Computed values

formula & space group & system & functional & remark & result \\
\hline
alpha-quartz SiO2 & P3221 & C on Si's site next to S on O's site, charge 0, C1 symmetry, local vibrational mode: the 2nd highest of 3, in a phonon gap & PBEsol at r2SCAN's lattice & its lab check passed, but had no case like this; may lie within the host's longitudinal optical band & ω_harm 884 1/cm \\
otherwise H-passivated (110) surface of Si & - & band of the bend of SiH bonded to three Si (6 modes per cell) at the reacting site before the step SiHCl3(g) → SiHCl2* + Cl* (at two bonded surface atoms (bare Si and bare Si)), 1.3 nm² cell & rev-vdW-DF2 & - & harmonic vibrational frequency (intensity-weighted average) 601 1/cm \\